Simulation summary

We ran r²SCAN+SOC on Mo (Fddd, no. 70) and found that its N(E) within ~0.2 eV of E_F is 0.690 states/eV per atom and its Fermi velocity averaged over the Fermi surface is 5.145 10⁵ m/s.
When barium gold boride (BaAu2B2) (I4/mmm, no. 139) is calculated with r2SCAN, the N(E) within ~0.2 eV of E_F is 0.333 states/eV per atom, the ħω_p (directional average) is 5.443 eV, the in-plane Drude plasma frequency is 6.104 eV, the ω_p ∥ c is 3.790 eV, the ρ_0λ averaged over transport directions is 14.20 10⁻¹⁶ Ω m² and the basal-plane resistivity scaling figure of merit (ρ_0λ) is 11.99 10⁻¹⁶ Ω m².